Simulation summary

| crystal | symmetry | case | functional | magnetic moment [μB per atom] |
|---|---|---|---|---|
| VTaCO | P-6m2 | on the lattice of VTaCN | RPBE | 0.1 |
| AgCNi3 | Pm-3m, #221 | fixed MgCNi3 cell | DFT-PBE | 0.0 |
| InFe2V | Fm-3m, #225 | fixed VFe2Al cell | DFT-PBEsol | 0.0 |
| Ni2Si (dinickel silicide) | I4/mmm, #139 | fixed Pt2Si cell | DFT-PBE | 0.0 |